Computed values

- C₆H₄O₂S₂ in P1̄: r2SCAN+D4 density 1.65 g/cm3, decomposition energy (negative if stable) 304 meV atom⁻¹
- AcSnN in C2/m: r2SCAN+rVV10 density 7.83 g/cm3, decomposition energy (negative if stable) 95 meV atom⁻¹, E_coh 4.84 eV atom⁻¹, DOS(EF) 0.10 per eV per atom
- Sc2Fe3Be in P63/mmc: r²SCAN density 5.25 g/cm3, decomposition energy (negative if stable) 59 meV atom⁻¹, E_coh 4.41 eV atom⁻¹, DOS(EF) 0.44 per eV per atom
- U2RuC2 in I4/mmm: r²SCAN density 13.41 g/cm3, decomposition energy (negative if stable) -49 meV atom⁻¹, E_coh 6.82 eV atom⁻¹
- CrUO₆ in P4₂/m: r2SCAN+U density 4.65 g/cm3
- Li2Cr3VO8 in P4332: r2SCAN+U density 4.15 g/cm3
- Ba₃Nb₂Mo₂O₁₃ in I4/mmm: r²SCAN density 5.94 g/cm3, decomposition energy (negative if stable) 117 meV atom⁻¹, E_coh 6.14 eV atom⁻¹, DOS(EF) 0.13 per eV per atom
- Cr₃TeI₃Br₄ in P3m1: r2SCAN+rVV10 density 5.14 g/cm3, decomposition energy (negative if stable) 21 meV atom⁻¹, E_coh 2.99 eV atom⁻¹
- Zr₄NbGa₃ in I4/mcm: GGA-PBE density 7.14 g/cm3, decomposition energy (negative if stable) 2 meV atom⁻¹, E_coh 5.46 eV atom⁻¹, DOS(EF) 1.13 per eV per atom
- BaTaIr₅B₂ in P4/mmm: GGA-PBE density 14.36 g/cm3, decomposition energy (negative if stable) 41 meV atom⁻¹, E_coh 7.12 eV atom⁻¹, DOS(EF) 0.51 per eV per atom
- PdCl₃ in P2₁/c: r2SCAN+rVV10 density 3.87 g/cm3, E_coh 2.71 eV atom⁻¹
- Na₃LuF₆ in R3̄: r²SCAN density 4.04 g/cm3, decomposition energy (negative if stable) 55 meV atom⁻¹, E_coh 4.78 eV atom⁻¹
- As₄Te₃ in R3̄m: r2SCAN+rVV10 density 6.10 g/cm3, E_coh 2.77 eV atom⁻¹, DOS(EF) 0.099 per eV per atom
- PdBi in P2₁3: GGA-PBE density 11.86 g/cm3, decomposition energy (negative if stable) 125 meV atom⁻¹, E_coh 3.31 eV atom⁻¹, DOS(EF) 0.23 per eV per atom; vs experiment: PdBi (sobolevskite, P63/mmc): density = 11.88 g/cm³ (X-ray density)
- LiNO₃ in R3̄c: r²SCAN density 2.42 g/cm3, decomposition energy (negative if stable) -268 meV atom⁻¹, E_coh 4.01 eV atom⁻¹; vs experiment: density = 2310 kg/m³ (solid near melting temperature)
- Li₄CoFe₃O₈ in P4̄m2: r2SCAN+U density 4.49 g/cm3, decomposition energy (negative if stable) 47 meV atom⁻¹
- KMn₂O₄ in P2₁/m: r²SCAN density 3.79 g/cm3, decomposition energy (negative if stable) -24 meV atom⁻¹, E_coh 4.75 eV atom⁻¹
- NaBF₄ in Pmn2₁: DFT-LDA density 2.78 g/cm3; vs experiment: NaBF4 (ferruccite, Cmcm): density = 2.496 g/cm³
- KGaF₃ in R3̄m: r2SCAN+rVV10 density 3.45 g/cm3, decomposition energy (negative if stable) 134 meV atom⁻¹, E_coh 4.05 eV atom⁻¹
- ThNF in F4̄3m: r²SCAN density 9.56 g/cm3, E_coh 6.91 eV atom⁻¹
- YFe₄Pt₂ in P4₂/mnm: r²SCAN density 10.40 g/cm3, decomposition energy (negative if stable) 99 meV atom⁻¹, E_coh 5.30 eV atom⁻¹, DOS(EF) 0.41 per eV per atom
- InOsO₄ in I4₁md: r²SCAN density 8.63 g/cm3, decomposition energy (negative if stable) 28 meV atom⁻¹, E_coh 5.02 eV atom⁻¹
- LaOI in P4/nmm: rev-vdW-DF2 density 5.95 g/cm3, decomposition energy (negative if stable) -170 meV atom⁻¹
- LiSc₂SbTe₂ in P3̄m1: r²SCAN density 5.05 g/cm3, E_coh 4.07 eV atom⁻¹, DOS(EF) 0.055 per eV per atom